Formula  Symmetry  System  Method  Result
Ti2YN3  #139  in the unit cell of YZr2N3  PBEsol+DMFT  calculated E_gap 0.00 eV
Fr2GeCl4  #139  -  PET-MAD-S 1.6 (machine-learned potential)  average volume per atom 34.5 Å³ per atom
Y4AsN3  #221  -  DFT-PBEsol  B_0 129 GPa
AlGa2InP4  #111  -  DD-r2SCANH  calculated minimum direct band gap 2.276 eV
GaIn3P4  #25  -  rev-vdW-DF2  average volume per atom 24.9 Å³ per atom
GaCuGe  #216  -  DFT (LDA)  average volume per atom 15.7 Å³ per atom
AuGaTe2  P1  +1% biaxial strain in the (001) plane  r2SCAN+D3(BJ)-ATM  calculated E_gap 0.53 eV
SrCdZn2Sn  Imm2  -  DFT-PBEsol  average volume per atom 22.9 Å³ per atom